Calculated properties

a single Mo adatom on two layers of pseudomorphic Co on Cu(100) by GGA-PBEsol (remark: functionals disagree on its spin; the added element's arrangement is assumed) => energy change on exchange with a surface atom -0.503 eV